Calculated properties

Q: What does DFT-HSE06 give for Ta4SiC2 in Cmcm?
A: The density of states within about 0.4 eV of the Fermi level is 0.290 states/eV per atom.

Task: estimate the DFT-r2SCAN result for CsCl-type RhIn.
Answer: density of states within about 0.4 eV of the Fermi level 0.476 states/eV per atom

Q: What does MS1 give for a neutral Se vacancy defect (VSe) (site 4 of 4) in NbWS2Se2 in P3m1 (48-atom cell)?
A: The density of states within about 0.4 eV of the Fermi level is 0.283 states/eV per atom.

Task: estimate the DFT-PBEsol result for substitutional Li on the Ga site (LiGa) in Hf2TiGa2 in P4/mbm (1 in 12).
Answer: density of states within about 0.4 eV of the Fermi level 1.041 states/eV per atom, spin polarisation near the Fermi level -1.37 %, net spin moment of the cell 7.186 μB and largest spin moment on one atom 0.758 μB

Q: What does r²SCAN+rVV10 give for Zr substituting for Sc in CaMgScIn in F-43m (1 in 8)?
A: The density of states within about 0.4 eV of the Fermi level is 0.625 states/eV per atom.

Q: What does DFT (LDA) give for a neutral S vacancy (site 6 of 8) in W2TiMoS8 in P3m1 (48-atom cell)?
A: The density of states within about 0.4 eV of the Fermi level is 0.171 states/eV per atom.

Q: What does DFT-r2SCAN give for substitutional Zr on the Ti site (ZrTi) in Ti2Ga in I4/mmm (1 in 18)?
A: The density of states within about 0.4 eV of the Fermi level is 0.662 states/eV per atom.

Task: estimate the HISS result for substitutional Ca on the Sr site (CaSr) (12-fold site) in Sr9In3O2 in P-3m1 (1 in 18).
Answer: density of states within about 0.4 eV of the Fermi level 0.558 states/eV per atom

Task: estimate the DFT-r2SCAN result for substitutional Y on the Nb site (YNb) in A15 Nb3Au (1 in 24).
Answer: density of states within about 0.4 eV of the Fermi level 1.064 states/eV per atom

Q: What does DFT (LDA) give for substitutional Sc on the Ti site (ScTi) in 1T-titanium diselenide (1 in 9)?
A: The density of states within about 0.4 eV of the Fermi level is 0.292 states/eV per atom.

Q: What does DFT-r2SCAN give for substitutional Mo on the vanadium site (Mo_V) in A15 V3Sn in Pm-3n (1 in 24)?
A: The density of states within about 0.4 eV of the Fermi level is 1.208 states/eV per atom.

Task: estimate the HSE12s result for Pd substituting for Ir (next to 6 Gd and 3 In) in GdIrIn in P31m (1 in 9).
Answer: density of states within about 0.4 eV of the Fermi level 0.533 states/eV per atom, spin polarisation near the Fermi level 11.75 %, net spin moment of the cell 65.09 μB and largest spin moment on one atom 7.157 μB

Q: What does DFT (LDA) give for Sc6N5 in C2/m?
A: The density of states within about 0.4 eV of the Fermi level is 0.259 states/eV per atom.

Task: estimate the DFT-HSE06 result for a neutral Rh vacancy defect (VRh) in BaRhPt2Ga4 in R-3m (32-atom cell).
Answer: density of states within about 0.4 eV of the Fermi level 0.325 states/eV per atom

Q: What does HSE12s give for substitutional In on the Ge site (In_Ge) (next to 4 Cu and 4 V) in ZrVCu2Ge4 in P4mm (1 in 16)?
A: The density of states within about 0.4 eV of the Fermi level is 0.252 states/eV per atom.

Q: What does r²SCAN+D3(BJ)-ATM+SOC give for BaPtZn4 in Pmma?
A: The density of states within about 0.4 eV of the Fermi level is 0.448 states/eV per atom.

Task: estimate the SCAN result for a neutral Ag vacancy defect (VAg) in NbAu4Ag in P4/mmm (24-atom cell).
Answer: density of states within about 0.4 eV of the Fermi level 0.468 states/eV per atom

Task: estimate the MS-PBEl result for a neutral Ru vacancy defect (Va_Ru) in V6RuPd in Pm-3 (32-atom cell).
Answer: density of states within about 0.4 eV of the Fermi level 1.067 states/eV per atom

Q: What does r²SCAN+rVV10 give for a neutral Ge-on-Pd antisite (GePd) (next to 4 Ge, 4 Ni, 4 Pd and 1 Si) in ordered PdNiGe0.5Si0.5 in P4mm (24-atom cell)?
A: The density of states within about 0.4 eV of the Fermi level is 0.337 states/eV per atom.

Q: What does DFT-r2SCAN give for substitutional C on the Si site (CSi) (next to 4 Mo, 2 Si and 4 Ti) in Ti4Mo2Si5 in C2/c (1 in 20)?
A: The density of states within about 0.4 eV of the Fermi level is 0.465 states/eV per atom.

Q: What does SOGGA11 give for a neutral native O interstitial (O_i) in K3ZrTa2O9 in P-3m1 (45-atom cell)?
A: The density of states within about 0.4 eV of the Fermi level is 0.488 states/eV per atom.

Q: What does rMS-RPBEl give for a neutral Ge vacancy defect (VGe) in Ir3Ge in I4/mcm (32-atom cell)?
A: The density of states within about 0.4 eV of the Fermi level is 0.825 states/eV per atom.

Q: What does DFT-r2SCAN give for Zr6Sn2O in P4/mnc?
A: The density of states within about 0.4 eV of the Fermi level is 0.640 states/eV per atom.

Task: estimate the DFT-HSE06 result for Mg6PtGa2 in P-62m.
Answer: density of states within about 0.4 eV of the Fermi level 0.307 states/eV per atom